DFT results

With r2SCAN+rVV10, we obtain for a (210) slab of Al<sub>3</sub>Y<sub>5</sub>C<sub>4</sub> (space group P4/mbm, tetragonal) a surface energy of 1.68 J/m².